Computed values

Crystal & Space group & System & Theory & Remark & Result \\
\hline
CuAl$_{0.5}$Fe$_{0.5}$S$_2$ & I$\bar{4}$2d, No. 122 & configurationally random alloy & r2SCAN meta-GGA & - & mixing enthalpy 7.7 meV atom⁻¹; enthalpic interaction parameter 0.124 eV per shared site; total spin moment per atom 0.00 μB per atom; density 3.84 g/cm3; relative volume of mixing ΔV$_{mix}$/V$_{Vegard}$ 0.4 % \\
La3AgSnS7 & P63 & (0001) surface, ending in Sn over 3 S and, on the other side, ending in S over 3 La & r2SCAN meta-GGA & - & surface energy γ̄ (mean of top and bottom surfaces) 0.76 J/m²; average isotropic surface stress (positive = tensile) 1.0 N/m \\
α-quartz GeO$_2$ & P3$_1$21, No. 152 & (V$_{O}$ + F$_{O}$) complex & HSE06 hybrid DFT & F_O–v_O(+3) may not be converged & E$_b$ for F$_{O}^{•}$ + V$_{O}^{••}$ → (F$_{O}$–V$_{O}$)$^{•••}$ (energy cost of separating the pair) -0.45 eV \\
InMg$_2$AgS$_4$ & I$\bar{4}$2m, No. 121 & Al$_{Mg}$ center, under the most favorable growth conditions for the defect & r²SCAN with HSE06 band edges & further charges may be stable & formation energy ΔE$_f$ with the Fermi level at the center of the bandgap 0.15 eV \\
bixbyite Y$_2$O$_3$ & - & (H$_{i}$ + Zr$_{Y}$) complex & HSE06 hybrid DFT & shallow levels aren't counted & highest charge state in which the defect is stable 2 e; lower limit of the stable charge-state range -2 e \\
C$_2$H$_8$Cl$_2$CuN$_4$ & C2/c, No. 15 & (1 0 0)-oriented surface, top layer H, then H, C, H, H and H & r²SCAN+rVV10 & - & isotropic part of the surface stress tensor (positive for tension) 0.1 N/m \\
CrLaOS$_2$ & Pnma, No. 62 & oxygen vacancy diffusion, ion charge: -2, path: the easiest & HSE06 on a learned potential's paths & - & barrier height for migration 1.29 eV \\
ZrCu$_2$F$_8$ & I222, No. 23 & (0 1 1)-oriented surface, top layer F, then CuF & r2SCAN meta-GGA & - & energy of occupied surface states above the valence band maximum 0.23 eV; lowest empty surface level below the bottom of the conduction band 0.63 eV; isotropic part of the surface stress tensor (positive for tension) 0.0 N/m \\
IrMnZr & Imma, No. 74 & (1 0 1)-oriented surface, top layer half a layer of Zr, then Mn & r2SCAN meta-GGA & - & work function φ 4.0 eV \\
Bi$_6$ZnO$_{15}$P$_2$ & C2, No. 5 & - & r2SCAN meta-GGA & - & V/N 14 Å^3/atom \\
K$_2$GeAs$_2$ & Ibam, No. 72 & V$_{As}$ center, under the most favorable growth conditions for the defect & r²SCAN+rVV10 with HSE06 band edges & - & formation energy ΔE$_f$ with the Fermi level at the center of the bandgap 1.12 eV \\
monoclinic Ga$_2$O$_3$ & - & (F$_{O}$ + Al$_{Ga}$) complex & r2SCAN meta-GGA & - & lowest energy found at a separation of 3.53 Å relative to the nearest-neighbor pair (charge state +1) 0.01 eV; lowest energy found at a separation of 3.65 Å relative to the nearest-neighbor pair (charge state +1) -0.02 eV; lowest energy found at a separation of 4.4 Å relative to the nearest-neighbor pair (charge state +1) -0.02 eV \\
In$_3$BiS$_4$ & Cc, No. 9 & Bi$_{i}$ center & r²SCAN+rVV10 with HSE06 band edges & further charges may be stable & zero-phonon line (ZPL) for electron capture at q = +2 0.68 eV; reorganisation energy λ for electron capture by a centre of charge +2 0.21 eV; average phonon energy for electron capture in charge state +2 16 meV; lower limit of the Huang-Rhys parameter for electron capture at q = +2 12.9; classical electron capture barrier for charge state +2 0.27 eV; peak photon energy emitted if electron capture by the +2 charge state is radiative 0.47 eV \\
CaSr$_3$O$_4$ & Cmmm, No. 65 & Li$_{Ca}$ center, under the most favorable growth conditions for the defect & r²SCAN with HSE06 band edges & - & formation energy ΔE$_f$ with the Fermi level at the center of the bandgap 0.21 eV \\
AlN & P6$_3$mc, No. 186 & interstitial titanium (Ti$_{i}$) diffusion, wurtzite, +2 charge state, unpaired electrons: 2 & HSE06 hybrid DFT & r2SCAN's barrier changed by +0.32 eV from the smaller supercell to the larger, so it may not be converged in the cell's size; The lowest form's or the saddle's largest moves, in the smaller cell and then in HSE06, add up to over 0.8 Å, so HSE06's value is less sure & migration energy in the (0 0 1) plane 2.27 eV \\
ScSbSe$_3$ & P2$_1$/m, No. 11 & V$_{Se}$ center, 2e position (0.4, 0.25, 0.16), grown under conditions most conducive to this defect & r²SCAN+rVV10 with HSE06 band edges & further charges may be stable & formation energy ΔE$_f$ with the Fermi level at the center of the bandgap 1.75 eV \\
BaVO$_5$SeF & Pbca, No. 61 & (0 1 0)-oriented surface, top layer F, then Ba, from the bulk band edges & r2SCAN meta-GGA & - & electron affinity χ 3.0 eV \\
Au$_5$Ca & F$\bar{4}$3m, No. 216 & (1 1 1)-oriented surface, top layer Au, then Au and Ca & r2SCAN meta-GGA & - & work function φ 4.6 eV \\
aragonite (CaCO$_3$) & - & Ca$_{i}$ center, under the most favorable growth conditions for the defect & r²SCAN with HSE06 band edges & further charges may be stable & formation energy (charge +2, Fermi level at VBM) -2.48 eV; formation energy (charge +1, Fermi level at VBM) 2.16 eV; formation energy (charge 0, Fermi level at VBM) 5.19 eV \\
BaMgBiF & P4/nmm & Bi vacancy & DD-RSH-CAM & - & trap level E$_t$ − E$_v$ (+2/+1) 0.26 eV; trap depth E$_c$ − E$_t$ (+2/+1) 1.45 eV; trap level E$_t$ − E$_v$ (+1/0) 1.35 eV; trap depth E$_c$ − E$_t$ (+1/0) 0.36 eV \\
Sm$_2$Li$_2$Ge$_3$ & Cmcm, No. 63 & (0 1 0)-oriented surface, top layer half a layer of Sm, then 2 Ge & r2SCAN meta-GGA & - & work function φ 2.2 eV \\
TiAl3-type Ga$_3$Hf & - & - & r2SCAN meta-GGA & - & Ga–Ga nearest-neighbor distance 2.73 Å; closest Hf–Ga contact distance 2.73 Å \\
In$_4$Bi$_3$S$_{10}$ & P$\bar{1}$, No. 2 & self-trapped electron polaron & r2SCAN meta-GGA & no self-trapped carrier was found & trapping energy 0.00 eV \\
rosiaite-type MnSb$_2$O$_6$ & - & (0001)-oriented surface, top layer half a layer of Mn, then 3 O & r²SCAN+U & - & local magnetic moment of the topmost Mn atoms 4.02 μ_B \\